Calculated properties

With MACE-MPA-0+D3(BJ) (machine-learned potential), we obtain for tetragonal B<sub>2</sub>NAs (P-4m2, no. 115) (biaxially strained by +1% in the (110) plane) (remark: doubtful: it relaxed to a cell whose proportions differ from the given one's by over 8%; without LO-TO splitting) a highest phonon wavenumber at q = 0 (without LO–TO splitting) of 779 1/cm.